DFT results

formula, system, theory, "shortest interfacial N-Cu bond, adsorbate N to substrate Cu [angstrom]", "shortest interfacial C-Cu bond, adsorbate C to substrate Cu [angstrom]", "largest C-N bond length change, adsorbed minus free molecule [angstrom]", "largest C-O bond length change, adsorbed minus free molecule [angstrom]", "largest N-H bond length change, adsorbed minus free molecule [angstrom]"
HNCO on the bare copper (111) surface, "adsorbed without dissociation, 1.14/nm²", r2SCAN+rVV10, 2.02, 1.97, 0.160, 0.036, 0.019